Task: estimate the DFT-r2SCAN result for the (001) surface of Mg2Ni4Cr3Mo3O24 (Amm2).
Answer: specific surface energy 0.78 J/m²

Task: estimate the r2SCAN+rVV10 result for trigonal Pt$_{2}$Hg (10$\bar{1}$1) (P$\bar{3}$m1, No. 164).
Answer: specific surface energy 1.25 J/m²

Q: What does DFT-r2SCAN give for orthorhombic LaNiSn$_{2}$ (151) (Cmcm, No. 63) (treated as non-magnetic)?
A: The specific surface energy is 1.01 J/m².

Task: estimate the r2SCAN+U result for the (210) surface of magnesioferrite (MgFe$_{2}$O$_{4}$).
Answer: specific surface energy 1.53 J/m²

Task: estimate the DFT-r2SCAN result for the (112) surface of Cu7Be6 (I4/mmm).
Answer: specific surface energy 2.00 J/m²

Task: estimate the r2SCAN+rVV10 result for the (0001) surface of 2H-MoS2 (P63/mmc).
Answer: specific surface energy 0.19 J/m²

Task: estimate the DFT-r2SCAN result for the (310) surface of Zr2CuGa3 (Cm).
Answer: specific surface energy 1.69 J/m²

Q: What does r2SCAN+rVV10 give for orthorhombic MgGaAsTe (110) (Pca2$_{1}$, No. 29)?
A: The specific surface energy is 0.57 J/m².

Task: estimate the DFT-r2SCAN result for orthorhombic AlOF (011) (Cmcm, No. 63).
Answer: specific surface energy 1.07 J/m²

Task: estimate the r2SCAN+rVV10 result for orthorhombic Cs$_{2}$SnTe$_{4}$ (101) (Pnma, No. 62).
Answer: specific surface energy 0.24 J/m²

Task: estimate the DFT-r2SCAN result for cubic BN (110) (F$\bar{4}$3m, No. 216).
Answer: specific surface energy 2.98 J/m²

Q: What does DFT-r2SCAN give for orthorhombic HgGa$_{2}$O$_{4}$ (101) (Pnma, No. 62)?
A: The specific surface energy is 0.95 J/m².

Q: What does DFT-PBEsol give for the (010) surface of monoclinic Cs$_{3}$Bi$_{2}$V$_{2}$O$_{8}$(AsO$_{4}$) (C2/c, No. 15) (remark: perhaps lowered by a distortion)?
A: The specific surface energy is 0.38 J/m².

Task: estimate the DFT-r2SCAN result for the (001) surface of Sr2Pd2Al (Immm).
Answer: specific surface energy 0.62 J/m²

Q: What does DFT-r2SCAN give for orthorhombic ZnAl$_{2}$SiN$_{4}$ (110) (Pmc2$_{1}$, No. 26)?
A: The specific surface energy is 2.44 J/m².

Q: What does r2SCAN+rVV10 give for the (001) surface of LiLuMg18Se16S4 (P4/mmm)?
A: The specific surface energy is 0.52 J/m².

Task: estimate the r2SCAN+rVV10 result for tetragonal Zn$_{4}$Sb$_{2}$Te$_{3}$ (001) (P$\bar{4}$m2, No. 115).
Answer: specific surface energy 0.49 J/m²

Task: estimate the r2SCAN+rVV10 result for tetragonal Ag$_{3}$Br (001) (I4/mmm, No. 139).
Answer: specific surface energy 0.15 J/m²

Q: What does r2SCAN+rVV10 give for tetragonal InAl$_{4}$N$_{5}$ (312) (I$\bar{4}$, No. 82)?
A: The specific surface energy is 2.48 J/m².

Task: estimate the r2SCAN+rVV10 result for the (15-3) surface of Sc2Zr8Ir9AuSb10 (Cm) (remark: may be polar).
Answer: specific surface energy 1.90 J/m²

Q: What does DFT-r2SCAN give for the (02-21) surface of In2S (P-3m1)?
A: The specific surface energy is 0.19 J/m².

Q: What does r2SCAN+rVV10 give for cubic ZnBe$_{3}$Se$_{4}$ (331) (P$\bar{4}$3m, No. 215)?
A: The specific surface energy is 0.85 J/m².

Q: What does DFT-r2SCAN give for trigonal Li$_{5}$BaYHgSb$_{4}$ (01$\bar{1}$2) (P3m1, No. 156)?
A: The specific surface energy is 0.48 J/m².

Task: estimate the DFT-r2SCAN result for cubic ZnPd$_{3}$Se$_{4}$ (110) (P$\bar{4}$3n, No. 218).
Answer: specific surface energy 0.79 J/m²

Q: What does DFT-r2SCAN give for hexagonal Sc$_{2}$MoTc$_{3}$ (11$\bar{2}$2) (P6$_{3}$/mmc, No. 194)?
A: The specific surface energy is 2.42 J/m².

Task: estimate the DFT-r2SCAN result for tetragonal Hf$_{4}$O$_{5}$N$_{2}$ (110) (I4cm, No. 108).
Answer: specific surface energy 1.47 J/m²

Task: estimate the DFT-r2SCAN result for cubic Hf$_{3}$TaNi$_{2}$ (100) (Fd$\bar{3}$m, No. 227) (treated as non-magnetic).
Answer: specific surface energy 2.32 J/m²

Task: estimate the DFT-r2SCAN result for monoclinic NaAuS (310) (C2/m, No. 12).
Answer: specific surface energy 0.26 J/m²

Task: estimate the DFT-r2SCAN result for the (101) surface of Sr2HfO4 (Pbam).
Answer: specific surface energy 0.90 J/m²

Task: estimate the DFT-r2SCAN result for monoclinic BaAl$_{4}$Se$_{7}$ (100) (Pc, No. 7) (remark: may be polar).
Answer: specific surface energy 0.48 J/m²

Task: estimate the r2SCAN+rVV10 result for rhombohedral Ge$_{3}$Sb$_{4}$Te$_{3}$ (11$\bar{2}$0) (R3m, No. 160).
Answer: specific surface energy 0.60 J/m²

Q: What does DFT-r2SCAN give for the (10$\bar{1}$) surface of monoclinic KNa$_{4}$(CN$_{2}$)$_{2}$(N$_{3}$) (C2/m, No. 12)?
A: The specific surface energy is 1.76 J/m².